Computed values

formula & symmetry & system & functional & result \\
\hline
GaAlN2 & P4/mmm & +2% biaxial strain in the (100) plane & hybrid DFT (HSE06) & calculated direct band gap 3.252 eV \\
SrCaRh2Ge2 & P4mm & - & DFT (r2SCAN) & volume 21.8 A^3/atom \\
Y₃NiZn₂Al₃ & P-62m, hexagonal & - & DFT (PBEsol) & N(E) within ~0.2 eV of E_F 0.685 states/eV per atom \\
ZrNiCuAl & F-43m, cubic & - & MACE-MPA-0 (machine-learned potential) & speed of sound (longitudinal, polycrystalline) 5.574 km/s; transverse wave speed c_T in a polycrystalline solid 2.712 km/s; θ_D from the mean sound velocity 369.7 K \\
Na₃TeF & Pm-3m, cubic & - & DFT (r2SCAN) & volume 20.2 A^3/atom \\
TaMo₂Ga & P4/mmm, tetragonal & - & r2SCAN+rVV10 & volume 15.9 A^3/atom \\
Ca₄OS₃ & Pmn2₁, orthorhombic & - & DFT (PBEsol) & static ε_r 8.2 \\
In2Al5As4P3 & R3m & +1% biaxial strain in the (0001) plane, other dimensions held & DFT (r2SCAN) & energy difference ΔE with respect to the unstrained lattice 2.639 meV atom⁻¹; mean in-plane stress σ_∥ (positive = tensile) 1.774 GPa \\